Computed values

We ran HSE06+D3(BJ) on Hf2SnS4Se2 [Cm, no. 8] (remark: without LO-TO splitting) and found that its top zone-centre optical mode is 334 cm-1. When PdCu3 [Pmm2, no. 25] is calculated with HSE, the N(E) within ~0.2 eV of EF is 0.239 states/eV per atom and the average Fermi velocity is 9.034 10⁵ m/s. When Sr2PtAu3 [R-3m, no. 166] is calculated with GGA-PBEsol, the N(E) within ~0.2 eV of EF is 0.514 states/eV per atom, the Hill-averaged shear modulus GH is 27.74 GPa, the E_VRH is 75.92 GPa, the c11 is 122.8 GPa, the c12 is 83.68 GPa and the c13 is 73.54 GPa. When CsCl-type CsH [Pm-3m] is calculated with DFT-LDA, the theoretical bandgap is 2.4 eV. In experiments on CsH (Fm-3m), the band gap is 4.4 eV (at zero pressure).